Calculated properties

Formula & Space group & Case & Functional & Remark & Formation energy relative to that of F's most stable site (extreme Ni-rich limit, where a native defect costs no energy) [eV] \\
\hline
trigonal Ni2Al3 & P-3m1, No. 164 & off-center substitutional F at the Ni site & RPBE & not checked against measurements; a lower pair with a displaced host atom isn't counted & 0.25 \\